Simulation summary

compound  symmetry  case  theory  remark  result
Ni4Al  -  (001) film, about 7 Å thick, with Ga for the outermost Al  DFT-PBEsol  -  mean nearest-neighbour distance 2.424 Å; vertical distance between the top and bottom atoms 5.436 Å; nearest-neighbor distance between a substituted site and the rest of the film 2.462 Å
NbKO3  P4mm, no. 99  substitutional Hf on the Nb site (HfNb), 1 out of 6  AM05  doubtful: it includes the strain energy of another functional's geometry  substitutional energy -0.59 eV
AuPdLaGe2  -  (100)-cut slab, film thickness ~9 Å, plane indexed on the ordered lattice  DFT-PBEsol  -  lattice constant a 4.394 Å; cell length b 10.16 Å; mean nearest-neighbour distance 2.646 Å; vertical distance between the top and bottom atoms 6.840 Å
PdSc3Ge3 (1 0 0) surface  C2/m, no. 12  9.5 Å thick layer  DFT-PBEsol  -  theoretical electronic band gap 0.00 eV